{"compound": "Ru2Si", "space_group": "Pnma", "system": "(013)-oriented surface", "method": "DFT (LDA)", "E_vac − EF [eV]": 5.11}
{"compound": "ScNbNi2Pb2", "space_group": "R3m", "method": "DFT (r2SCAN)", "K0 [GPa]": 118}
{"compound": "MoV6", "space_group": "R-3", "system": "(70-71)-oriented surface", "method": "DFT (r2SCAN)", "E_vac − EF [eV]": 3.97}
{"compound": "chalcopyrite cadmium silicon diarsenide", "system": "(102)-oriented surface", "method": "DFT (r2SCAN)", "γ_surf [J/m^2]": 0.65}
{"compound": "Al3FeMn2", "space_group": "C2/m", "method": "DFT (r2SCAN)", "average volume per atom [Å³ per atom]": 13.6}
{"compound": "Ni8MnMg3", "space_group": "R3m", "method": "r2SCAN+DMFT at 600 K with a fixed double counting, paramagnetic, with an assumed rate for phonons", "remark": "with mostly assumed scattering", "dc resistivity ρ at T = 600 K (DMFT) [μΩ-cm]": 48, "DFT+DMFT thermopower S(600 K) [μV K⁻¹]": 1.1}
{"compound": "hafnium disilicide", "space_group": "P6222", "method": "anisotropic Eliashberg theory in r2SCAN", "Tc (anisotropic Eliashberg, r2SCAN) [K]": 0.9}
{"compound": "Al2TeSe", "space_group": "P-6m2", "method": "r2SCAN+rVV10", "K0 [GPa]": 28}
{"compound": "barium yttrium oxide", "space_group": "Pnma", "method": "r2SCAN+rVV10", "formation energy [eV per atom]": -3.66}
{"compound": "Ta2ThO7", "space_group": "C2/m", "method": "r2SCAN+rVV10", "elastic shear modulus [GPa]": 62, "elastic modulus [GPa]": 168}
{"compound": "tristrontium diarsenate", "space_group": "R-3m", "method": "r2SCAN+rVV10", "elastic shear modulus [GPa]": 48, "elastic modulus [GPa]": 124}
{"compound": "Cu2Sr4O7", "space_group": "C2/m", "method": "r2SCAN+U", "average volume per atom [Å³ per atom]": 16.2}
{"compound": "NiAsO4", "space_group": "I41md", "method": "r2SCAN+U", "formation energy [eV per atom]": -1.19}
{"compound": "chalcopyrite lithium aluminum ditelluride", "method": "DFT (r2SCAN)", "high-frequency dielectric constant ε∞ (r2SCAN)": 5.56}
{"compound": "Sn2BeMgSb4", "space_group": "I-4", "method": "Boltzmann equation in r2SCAN+rVV10", "Wigner coherence term as a fraction of the total lattice thermal conductivity at 300 K (r2SCAN, Boltzmann transport) [%]": 0.35, "r2SCAN Boltzmann-transport lattice thermal conductivity anisotropy (highest/lowest direction) at 300 K": 1.12, "r2SCAN BTE phonon thermal conductivity κph in the direction of poorest heat conduction at 300 K [W/m·K]": 10.06, "mean relative spectral width of the phonon modes at 300 K from Boltzmann transport theory at the r²SCAN level [%]": 0.83, "average lattice thermal conductivity at 300 K (r2SCAN+rVV10) [W/m·K]": 10.9}
{"compound": "V2Cu5O10", "space_group": "P21/c", "method": "Boltzmann equation in r2SCAN+U", "κC/(κP + κC) at T = 300 K (r2SCAN+U phonon BTE) [%]": 48.65, "mean relative phonon linewidth at 300 K (BTE, r2SCAN+U) [%]": 3.80}